Computed values

clean Si(100)-p(2×2) with buckled dimers, surface Si atom (bonded to 3 Si, and to Cl of the adsorbate; 0.3 Å below the adsorbate-free surface's top heavy atom; one of 2 alike) beside reacted PCl3 (split into P (on Si) and 3 × Cl (on Si)), 0.85 nm⁻² coverage; r2SCAN+rVV10 (remark: other products may be lower); length of the shortest silicon–silicon bond: 2.36 angstrom; length of the longest silicon–silicon bond: 2.42 angstrom; Si–Cl bond length to the adsorbate: 2.07 angstrom
Si3H8* → SiH3SiHSiH3* + H* on the Si-terminated (10-11) surface of hexagonal MoSi2; harmonic transition-state theory on RPBE//rev-vdW-DF2 (remark: the saddle is mainly another motion than the bond's breaking); 300 °C reverse rate constant per site at unit coverages, log10(k/s⁻¹): 3.2; log10 of the reactive sticking coefficient at 300 °C: -9.7